Computed values

PET-MAD-S 1.6 (machine-learned potential) predicts that PbSnS3 in Cmcm, No. 63 has a formation energy from the elements of -0.6 eV/atom.

PET-OMat-S (machine-learned potential) gives CaYLi2Ga2 in P-3m1, No. 164 a formation energy from the elements of -0.4 eV/atom.

GGA-PBEsol predicts that Ti2CdBr4 in C2/m, No. 12 has a formation energy from the elements of -1.0 eV/atom.

GGA-PBEsol gives Ru2CuAl in P4/mmm, No. 123 a formation energy from the elements of -0.1 eV/atom.